Computed values

[DD-r2SCAN] hafnon (hafnium silicate), nearest-neighbor F_O–P_Si pair, lowest-energy configuration for each charge state (remark: not checked against measurements): lowest principal value of the defect elastic dipole, q = -4, Fermi energy at the valence-band maximum (expansion positive) = 17.9 eV, elastic dipole tensor, middle principal component, q = -4, EF at VBM, positive if the defect expands the lattice = 26.8 eV, highest elastic dipole principal value for the defect with charge -4, Fermi level at the top of the valence band (expansion positive) = 36.7 eV
[r2SCAN+rVV10] a 5-atom Zn cluster on Ru(0001), with a quarter layer of O in hcp hollows (2×2) (remark: the slab's magnetism may be an artefact; this method missed its lab check; reactions weren't searched for, so a lower one may exist): energy of a surface-bond-breaking form relative to the ground-state intact form = -0.74 eV
[r2SCAN] single Br atom inserted into amorphous MoN, in one cell, at the most stable site, with nearby atoms Mo 2.63, Mo 2.63, Mo 2.72, N 2.98, N 3.00 Å away (remark: a most stable site has a host atom moved to another place, and a lower one may have been missed; a learned potential made the glass): partial charge on bromine from Bader analysis = -0.53 e, Br partial volume (approx.) = 7.1 Å^3, largest displacement magnitude among host atoms (on N) = 3.07 angstrom
[ωB97M-V/SMD//B3LYP-D4] the aqueous oxidation of the Si-H bond of Si(SiH3)(NH2)(OH)-H (a cluster model of silicon with nitrogen) by HO2⁻, 3 further explicit waters, etchant at 1 mol/L, an alternative to the lowest path found, multistep oxidation (remark: this method missed its lab check; rough, as a constrained structure stands in for a saddle; probably too high, as this functional overestimates saddles with a long O-O bond): activation free energy at 25 °C (largest rise from the reactants or any earlier minimum) = 74.3 kJ/mol
[HSE06 + one-dimensional multiphonon theory] C (Fd-3m), S on C's site next to interstitial H, net spin 0 μB at charge +1 and 1 μB at charge 0 (remark: the carrier changes its orbital on the way; from an extrapolated curve; other routes probably dominate; such values missed their lab check badly, and real capture can be far faster): electron capture cross section by direct multiphonon emission at room temperature for the defect in charge state +1 = 4.2e-17 cm², electron capture cross section by direct multiphonon emission at 150 K for the defect in charge state +1 = 4.9e-17 cm², electron capture cross section by direct multiphonon emission at 450 K for the defect in charge state +1 = 6.6e-17 cm², direct multiphonon rate coefficient for electron capture at room temperature into the defect with initial charge q = +1 = 7.1e-10 cm³/s, thermal activation energy of σn near 300 K, electron capture at q = +1 = 0.02 eV
[PBEsol ΔSCF on r2SCAN+rVV10 geometries] pristine InAs(110), C atom (in C2H5; bonded to 2 H and C, and to In of the surface) of the adsorbed product of the step ZnEt2 → ZnEt* + Et*, θ = 0.64 nm⁻² (remark: not checked against measurements; the product may have lower forms): C 1s BE shift relative to C bonded to 3 H and C in isolated gas-phase DEZ = -2.31 eV
[r2SCAN ΔSCF on r2SCAN+rVV10 geometries] hydroxylated m-HfO2(-111) with terminal and bridging OH coverages of 2.3 and 2.3 nm⁻², Cl atom (bonded to Si; accepting an H bond from O) of intact adsorbed SiMe2Cl2, θ = 0.76 nm⁻² (remark: not checked against measurements; partly dissociated, with a bond stretched by over 18%; at best metastable, as a reacted form is lower): core-level Cl 2p3/2 binding-energy shift (relative to Cl bonded to Si in gaseous SiMe2Cl2) = -1.70 eV, initial-state part of the Cl 2p3/2 shift (relative to Cl bonded to Si in gaseous SiMe2Cl2) = -0.50 eV, final-state (screening) part of the Cl 2p3/2 shift (relative to Cl bonded to Si in gaseous SiMe2Cl2) = -1.20 eV
[rev-vdW-DF2//r2SCAN+rVV10] (111) surface of germanium with every outermost atom terminated by a single hydrogen atom, etch step (*Ge)3GeH + CF3(g) → (*Ge)3Ge• + CHF3(g) (CF3• taking H), 1.25 nm² surface cell (remark: r2SCAN+rVV10 missed its lab check on barriers; no saddle was found; semilocal DFT tends to lower or remove radicals' barriers; the barrier from the intact adsorbed state is unknown): overall activation energy (maximum energy rise from any state to any later state, desorption included) = 0.12 eV
[r2SCAN] polar orthorhombic (Pca21) ZrO2 with La on 6.25% of the cation sites and F on 3.12% of the anion sites, stress-free, one quasi-random Zr30La2O62F2 cell, lowest unconstrained path found for polarization reversal in 32 formula units (remark: not checked against measurements; its saddle is one of uniform reversal): barrier height for polarization switching = 34.7 meV per formula unit
[harmonic transition-state theory on r2SCAN+rVV10//rev-vdW-DF2] the reaction HCOOH* → COOH* + H* on Ir(211) precovered with 1.6 (EtCp) per nm², 1.82 nm² cell (remark: the same calculation in rev-vdW-DF2 missed its lab check on clean surfaces' barriers): log10(kf/s⁻¹) at 200 °C = 9.6, log10(kf/s⁻¹) at 300 °C = 10.2, log10(kf/s⁻¹) at 400 °C = 10.5, log10 kb (s⁻¹ per site, unit coverages) at 300 °C = -0.7
[transition-state theory with Eckart tunneling on PBE0-D3(BJ)//ωB97X-D3(BJ)] gas-phase abstraction Co(EtCp)2 + H → Co(cyclo[C(CHCH3)CHCHCHCH])(EtCp) + H2 (remark: not checked against measurements): log₁₀ of the second-order rate constant (cm³ molecule⁻¹ s⁻¹) in the infinite-pressure limit at 100 °C = -11.0, log₁₀ of the second-order rate constant (cm³ molecule⁻¹ s⁻¹) in the infinite-pressure limit at 200 °C = -10.9, log₁₀ of the second-order rate constant (cm³ molecule⁻¹ s⁻¹) in the infinite-pressure limit at 300 °C = -10.8, log₁₀ of the second-order rate constant (cm³ molecule⁻¹ s⁻¹) in the infinite-pressure limit at 400 °C = -10.7
[r2SCAN] Al3Sc (Pm-3m), L12 structure, in compression along [100], other stresses relaxed: energy increase ΔE over the unstrained state at 11% compressive strain = 125.5 meV/atom, energy increase ΔE over the unstrained state at 11.4% compressive strain = 135.2 meV/atom, energy increase ΔE over the unstrained state at 12% compressive strain = 147.6 meV/atom, energy increase ΔE over the unstrained state at 14% compressive strain = 183.9 meV/atom
[rev-vdW-DF2] CH2NCCH adsorbed on Al/Cu-terminated η2-CuAl(001) (axes b < c < a) (remark: this method missed its lab check): ΔE_ads (negative for stable adsorption) = -3.49 eV, formation energy E_f with respect to gaseous CH4, NH3 and H2 = 3.75 eV
[r2SCAN] cubic indium antimonide (InSb) (F-43m), sheared along [11-2] on (111), cell otherwise free to relax: Cauchy shear stress at 1.4% shear strain = 0.24 GPa, Cauchy shear stress at 3.5% shear strain = 0.60 GPa, Cauchy shear stress at 7% shear strain = 1.12 GPa, Cauchy shear stress at 10.5% shear strain = 1.57 GPa, Cauchy shear stress at 14% shear strain = 1.94 GPa, Cauchy shear stress at 17.5% shear strain = 2.25 GPa
[RPBE//PBE0-D3(BJ)] gas-phase reaction CF2C(OH)CHC(CF3)OH → CF2C(O)CHC(CF3)OH + H (remark: not checked against measurements): enthalpy change for the reaction at 298 K = 254.7 kJ/mol
[RPBE+D4] S diffusion in bulk Cu (remark: the same calculation in r2SCAN missed its lab check): vacancy-mediated migration barrier of substitutional S on Cu sites, as an S–vacancy pair = 0.75 eV
[ωB97M-V//ωB97X-D3(BJ)] gaseous Mo(N(CH3)2)3(HCOO): multiplicity of the most stable spin state = 1
[RPBE//r2SCAN+rVV10] six-coordinate site of α-AlF3(01-12), reaction Al* + 3 F* + 2 CH3SH(g) → Al vacancy + AlF(SCH3)2(g) + 2 HF(g) at a top Al atom (originally bonded to 6 F), 1.92 nm² surface cell (remark: r2SCAN+rVV10 missed its lab check on which materials etch): overall reaction energy per atom removed = 4.76 eV
[G0W0@ωB97X-D3(BJ)//ωB97X-D3(BJ)] gaseous WO2(OiPr)2, name: diisopropoxodioxotungsten (remark: not checked against measurements): binding energy of occupied level 1, counted from the highest, with levels of like energy grouped = 10.7 eV, binding energy of occupied level 2, counted from the highest, with levels of like energy grouped = 11.1 eV, binding energy of occupied level 3, counted from the highest, with levels of like energy grouped = 11.5 eV, binding energy of occupied level 4, counted from the highest, with levels of like energy grouped = 11.8 eV, binding energy of occupied level 5, counted from the highest, with levels of like energy grouped = 12.6 eV, binding energy of occupied level 6, counted from the highest, with levels of like energy grouped = 13.1 eV
[r2SCAN ΔSCF on r2SCAN+rVV10 geometries] W(110), with half a layer of O in threefold hollows (2×1), surface W atom (bonded to O and 10 W, and to O and Mo of the adsorbate; 1.2 Å below the adsorbate-free surface's top heavy atom) beside reacted MoO2Cl2 (split into ClMoO2 (on W) and Cl (on W)), coverage 0.88 per nm² (remark: its lab check passed, but had no case like this; other products may be lower): W 4f7/2 binding energy (referenced to the Fermi level, calibrated to one measured line) = 31.49 eV, ΔEB(W 4f7/2) relative to the substrate line = 0.10 eV, ΔBE_initial(W 4f7/2) vs. substrate peak = 0.09 eV, W 4f7/2 core-level shift from the substrate line (final-state part only) = 0.01 eV
[PBEsol on r2SCAN geometries] TiAlN2 (I41/amd), Ga on Ti's site, an ordered alloy (remark: not checked against measurements): defect formation energy of dissolved Ga, chemical potentials fixed by bulk Ga and bulk Ti = 3.67 eV
[HSE06 at r2SCAN's lattice] 4H-silicon carbide (P63mc), nearest-neighbor Mg_Si–V_C pair, 4H polytype, charge state -1, point group Cs: interatomic distance d_Mg–C from the defect Mg, averaged over 3 adjacent C atoms = 2.103 angstrom
[RPBE ΔSCF on r2SCAN+rVV10 geometries] bare Mo(110) surface, C atom (bonded to H, 2 C and Ru, and to Mo of the surface) of intact adsorbed Ru(EtCp)2, θ = 0.89 nm⁻² (remark: not checked against measurements; partly dissociated, with a bond stretched by over 18%): C 1s core-level shift (CLS), vacuum-aligned by adding the adsorbate-free surface's work function, referenced to C bonded to H, 2 C and Ru in an isolated Ru(EtCp)2 molecule (heavy-neighbour distances 1.43, 1.43 and 2.18 Å) = -1.11 eV
[PBE0-D3(BJ)/SMD//B3LYP-D4] neutral Si–N hydrolysis of SiF3-N(SiH3)2 (Si3N4 cluster model) in water, no added explicit waters, c(etchant) = 1 mol dm⁻³, via an associative pathway (remark: this method missed its lab check; ωB97M-V's Si-N barriers are far below those from measured etch rates): activation free energy at 25 °C (largest rise from the reactants or any earlier minimum) = 109.0 kJ/mol, log10 of the per-bond transition state theory rate in s⁻¹ at 25 °C in pure H2O = -6.3
[HSE06 ΔSCF on r2SCAN geometries] a-Ga-Zn-O (cation ratio Ga:Zn = 1:1), O atom (of a hydroxyl; neighbours Zn at 1.89 Å (which has 4 O), Zn at 1.98 Å (4 O); H at 0.970 Å; 0.97 Å from the defect) at interstitial H (charge -1; as a hydroxyl; nearest metals Zn at 2.4 Å, Zn at 2.4 Å, Zn at 2.6 Å, Zn at 2.7 Å and Zn at 3.2 Å) (remark: a learned potential made the glass; metals trap two of the electrons; includes a lasting rearrangement of the glass; without the cell's charged background, about 0.2 eV higher per unit of positive charge): O 1s core-level binding energy shift relative to the O average in the defect-free film = 0.71 eV
[HSE06 (partly with r2SCAN force constants) + T-matrix and Boltzmann transport] α-gallium(III) oxide, point defect B_Ga, q = +4, B relaxed off-site, no electron–phonon scattering, defect density 1e20 cm⁻³, isotropic average (remark: the same calculation in r2SCAN missed its lab check on dopants that give free carriers; the defect's scattering is probably a little low; rough, as an atom is too loosely held to be harmonic): lattice thermal conductivity reduction at room temperature = 42 %, excess thermal resistivity at room temperature = 50 m K/kW
[rev-vdW-DF2] β-Si3N4(0001) with 6.0 NH2 and 6.0 NH per nm², band of the rock of CH2 bonded to C and N (mixed with the rock of CH3 bonded to C; rock of CH3 bonded to N; the higher in wavenumber of 2 such; one mode per cell) at the reacting site before the step N-Hf(NH2)(NEtMe)2* + NH3 → N-Hf(NH2)2(NEtMe)* + HNEtMe (earlier: Hf(NEtMe)4 binds at N-H and loses NEtMe as HNEtMe, then NH3 replaces the grafted group's NEtMe with NH2, releasing HNEtMe), 1.5 nm² cell (remark: such values missed their lab check in r2SCAN+rVV10): harmonic vibrational wavenumber ν̃ = 1131 cm-1
[r2SCAN+rVV10] MFM capacitor at V = 0 (film: Pca21 Hf0.5Zr0.5O2 (111), both electrodes: Ru (0001)), 6 cation planes thick, ordered alloy, hcp Ru strained to fit the film, abrupt single-domain model, polarization counted from cubic fluorite, with Zn in place of all the outermost cations and 1 O removed for each outermost cation at its top interface, polarized away from the top interface (remark: not checked against measurements): out-of-plane polarization ratio P_mid-film/P_bulk = 68 %
[PBEsol] Zn5 cluster adsorbed on monolayer MoSe2, adsorbed without reacting with the surface (remark: the same calculation in r2SCAN+rVV10 missed its lab check; a larger cell may hold a lower, longer shape): heaped or upright minus flat-lying energy difference = 0.09 eV
[r2SCAN+rVV10 on r2SCAN geometries] Cl-terminated Si0.5Ge0.5(100)-(2×1) (one Cl per dimer atom), one impact of a neutral 5 eV H atom, 0° incidence, line of flight 0.53 Å from Cl located 2.0 Å above the top and 1.22 Å from Ge located at the top, surface temperature 0 K, at the frame of greatest force on the projectile (remark: not checked against measurements; one trajectory, not a mean): relative potential energy (reference: substrate at rest, projectile far from the surface) = 3.38 eV
[r2SCAN] amorphous In-Ga oxide (In:Ga = 1:5), O atom (bonded to 3 In and 1 Ga; 2.79 Å from the defect) at an O vacancy holding two H (charge 0; as two H on metals; the missing O was bonded to 1 In and 2 Ga; nearest metals Ga at 2.0 Å, In at 2.0 Å, Ga at 2.4 Å, Ga at 3.0 Å and Ga at 3.2 Å) (remark: not checked against measurements; a learned potential made the glass; with the core hole its sign may differ): initial-state chemical shift of the O 1s binding energy from its mean in the defect-free film = 0.16 eV, initial-state O 1s core-level shift (CLS) from the same atom's binding energy in the pristine structure = 0.05 eV
[ωB97M-V/C-PCM//B3LYP-D4 with no outer waters] [Mn(C2H3O2)(H2O)4]⁺(aq) + C2H3O2⁻(aq) ⇌ [Mn(C2H3O2)2(H2O)3](aq) + H2O, ligand, in any protonation state: acetate (remark: the same calculation in ωB97M-V/SMD missed its lab check): log₁₀ K_bind (25 °C) = 9.8